DFT results

free-standing ZrO<sub>2</sub> slab (parent phase: polar orthorhombic Pca21, orientation: (110), cation layers: 12), polar axis [001], no adsorbates by r2SCAN+rVV10 (remark: not checked against measurements; the k-mesh can miss a band edge) -> energy from the valence band maximum to the vacuum level (average of both surfaces) 5.82 eV, depth of the conduction band minimum below the vacuum level, averaged over both faces 1.84 eV, calculated bandgap energy (counting any surface states) 4.0 eV